Crystal & Symmetry & Case & Theory & Remark & Result \\
\hline
CdAs$_2$ (cadmium diarsenide) & I4$_1$22 & ε$_{biax}$ = -1.5% in the (110) plane & optPBE-vdW & - & energy relative to the unstrained cell 3.628 meV/atom; mean in-plane stress, positive in tension -1.390 GPa \\
BeCN$_2$ & I$\bar{4}$m2 & +1% uniaxial strain parallel to [001] & DFT (LDA) & - & energy relative to the unstrained cell 1.138 meV/atom; uniaxial stress, positive in tension 4.343 GPa \\
Br2 Cs3 F1 H1 Rb1 & Pm & - & DFT-PBEsol & - & transverse speed of sound in a polycrystal 1.081 km/s; elastic Debye temperature 110.2 K \\
GeSiC & P3m1 & P = 9 GPa & DFT-PBEsol & - & density of states within about 0.2 eV of the Fermi level 0.249 states/eV per atom \\
AlGaZnSc & Pmmm & - & DFT-HSE06 & doubtful: it includes the strain energy of another functional's geometry & formation energy -0.48 eV per atom \\
ZnNiCoMn & F$\bar{4}$3m & - & MS-PBEl & - & formation energy -0.18 eV per atom \\
HgMg$_4$O$_5$ & I4/m & - & mBEEF & doubtful & hole mass (harmonic mean over directions) 1.886 m_e \\
Ba4PtP & P2/m & +1% biaxial strain in the (010) plane & DFT-PBEsol & - & density of states within about 0.2 eV of the Fermi level 0.680 states/eV per atom; energy relative to the unstrained cell 0.820 meV/atom; mean in-plane stress, positive in tension 0.280 GPa \\
CaNi2SiAs & I4mm & - & DFT-HSE06 & without LO-TO splitting & highest zone-center phonon 333 cm⁻¹ \\
Ta3Sn2PbSe6 & P-62m & - & PET-MAD-S 1.6 (machine-learned potential) & - & formation energy -0.71 eV per atom \\
CaP$_2$N$_4$ & Cc & - & DFT-r2SCAN & - & electron effective mass 0.92 electron masses \\
TlK$_2$PBr$_6$ & R$\bar{3}$ & - & DFT-HSE06 & - & theoretical smallest direct gap 1.972 eV \\
BiCdS$_2$I & C2/m & constrained to the MgBiS$_2$I lattice & DFT-r2SCAN & - & lowest optical phonon at the zone centre (negative if imaginary) 34.79 cm⁻¹ \\
HgMgS$_2$ & R$\bar{3}$m & - & DFT (LDA) & - & lowest optical phonon at the zone centre (negative if imaginary) 81.21 cm⁻¹ \\
ZnCd$_3$Se$_2$Te$_2$ & P3m1 & - & vdW-DF2 & without LO-TO splitting & highest zone-center phonon 170 cm⁻¹ \\
Pt$_2$TiS$_2$Se$_4$ & C2/m & - & rVV10 & - & lowest optical phonon at the zone centre (negative if imaginary) -126.3 cm⁻¹ \\
SnNbZr & I4/mmm & - & DFT-HSE06 & - & density of states within about 0.2 eV of the Fermi level 0.430 states/eV per atom \\
Sc$_4$Se$_3$SCl$_4$ & Fmm2 & ε$_{biax}$ = +1% in the (001) plane & DD-RSH-CAM & - & theoretical smallest direct gap 3.353 eV \\
Mn$_2$LaGe$_2$N & Cmmm & ε$_{biax}$ = -1% in the (001) plane & PET-OMat-S (machine-learned potential) & - & highest zone-centre vibration of the computed cell 457.0 cm⁻¹; energy relative to the unstrained cell 1.562 meV/atom; mean in-plane stress, positive in tension -1.500 GPa \\
Mg$_2$TaTi & P4/mmm & - & DFT-r2SCAN & - & density 6.015 g/cm³; mean distance to the nearest neighbour 2.837 Å; lattice constant a 2.837 Å; lattice constant c 9.517 Å; mean distance from the Mg site to its 12 nearest neighbours 3.020 Å \\
CoMnZrGe & F$\bar{4}$3m & ε$_{biax}$ = +3% in the (001) plane & r2SCAN+rVV10 & - & energy relative to the unstrained cell 27.53 meV/atom; mean in-plane stress, positive in tension 10.53 GPa \\
MoZr$_2$HfN$_4$ & P3m1 & - & DFT-r2SCAN & - & lattice constant a 3.090 Å; lattice constant c 11.03 Å; density 9.342 g/cm³; mean distance to the nearest neighbour 2.225 Å \\
InSc$_2$YN$_4$ & I$\bar{4}$m2 & - & DFT-PBEsol & doubtful & mean electronic relative permittivity 10.56; long-wavelength refractive index (mean over directions) 3.250 \\
In$_3$P$_2$As & C2/m & - & DFT-HSE06 & - & theoretical band gap 1.00 eV \\